InGaZnO4 with an amorphous structure, In atom (bonded to 4 O and 1 H; to 5 O without the defect; 1.82 Å from the defect) at an O vacancy holding two H (charge 0; as two H on metals; the missing O was bonded to 2 In, 1 Ga and 1 Zn; nearest metals In at 2.1 Å, Zn at 2.2 Å, Ga at 2.3 Å, In at 2.6 Å and Zn at 3.0 Å) by r²SCAN (remark: not checked against measurements; a learned potential made the glass; with the core hole its sign may differ) -> initial-state ΔBE(In 1s) vs. the In mean in the defect-free film -0.05 eV, defect-induced initial-state shift in the In 1s binding energy of the same atom 0.35 eV